Calculated properties

1. Ta3NbMo4 (P4/mmm): r2SCAN Fermi-level density of states g(E_F) in the presence of SOC 0.55 per eV per atom